[DFT (LDA)] SnSi2Ge3 (space group P3m1), (11-20) surface, 8.1 Å film, hydrogen-capped (remark: doubtful: it includes the strain energy of another functional's geometry): surface energy γ relative to the bulk crystal and gas-phase H2 = 0.070 J/m^2